Calculated properties

[r2SCAN] amorphous In-Zn-O with In:Zn = 1:3, Zn atom (neighbours O at 1.96, 1.99 and 2.04 Å; H at 1.67 Å; nearest metal Zn at 2.83 Å; 1.67 Å from the defect) at an O vacancy holding two H (charge 0; as two H on metals; the missing O was bonded to 4 Zn; nearest metals Zn at 1.7 Å, Zn at 2.0 Å, Zn at 2.5 Å, Zn at 3.1 Å and Zn at 3.4 Å) (remark: such values missed their lab check; a learned potential made the glass; includes a lasting rearrangement of the glass): nuclear quadrupole coupling constant C_Q of ⁶⁷Zn = -8.1 MHz, asymmetry parameter of the nuclear quadrupole interaction = 0.62
[PBEsol on r2SCAN+rVV10 geometries] zero-bias junction of w-Al0.67Sc0.33N(0001) with Ti-terminated TiN(111) on both sides, 8 cation planes thick, ordered alloy with zigzag chains of the rarer cation, rock-salt TiN strained to fit the film, single domain, with In in place of all the outermost cations at its top interface, polarized toward the top interface (remark: not checked against measurements; the electrode is strained by up to 5.6%; an interface reacted): Δ(E_CBM − E_F) at the top interface relative to the stoichiometric termination = -0.64 eV